DFT results

Formula, Space group, Case, Functional, Remark, Result
post-titanite CaGe2O5, -, -, HSE06, -, theoretical widest DOS gap near the Fermi level EF 4.828 eV; theoretical HOMO-LUMO energy gap ΔEHL 4.828 eV
Au3In5Sn(010) surface, #44, 13.9 Å film, HSE06, -, mean density of states in a window of roughly ±0.2 eV centred on EF 0.355 states/eV per atom
ordered Mg0.5Hg0.5O, #166, "Bi substituting for Hg (Bi(Hg)), 1 in 13", PBEsol, "doubtful: the moment doesn't fit the electron count, so bands are partly filled on this k-mesh", net μ_spin per cell 0.750 μB; largest local spin magnetic moment μ_spin 0.063 μB
Ni2CuSn, #123, "neutral Cu antisite on the Sn site (Cu(Sn)), 32-atom cell, from the pure elements", HSE06, doubtful: it includes the strain energy of another functional's geometry, E_form 0.9 eV
SrPdGa2, #166, -, PET-MAD-S 1.6 (machine-learned potential), -, E_f -0.7 eV atom⁻¹
CoNi3Cu2(11-20) surface, #156, 4.9 Å film, PBEsol, -, mean density of states in a window of roughly ±0.2 eV centred on EF 1.175 states/eV per atom; electron spin polarization in an energy window around EF -67.61 %; largest local spin magnetic moment μ_spin 1.943 μB
delafossite LaCuO2, -, -, TASK, -, optical transition energy (median) 8.238 eV
LaH2Cl, #166, "sheet, 3 layers", PBEsol+D3, -, theoretical minimum direct band gap 2.546 eV
Ga2Al5P7, #160, "Se substituting for P (Se(P)) (site 5 of 7), 1 in 21", LDA, doubtful: it includes the strain energy of another functional's geometry, energy of substitution 0.6 eV
In3GaAl2Sb6, #25, "Ge substituting for Sb (Ge(Sb)) (site 3 of 4), 1 in 24", PET-OMAD-S (machine-learned potential), -, energy of substitution 0.6 eV
Y2MnAsO8, I-4m2, "(100) surface, 7.1 Å film", HISS, -, magnetic moment 0.2 μB/atom
Ti2SnO6(10-11) surface, #162, 12.4 Å film, HSE06, -, theoretical minimum direct band gap 4.024 eV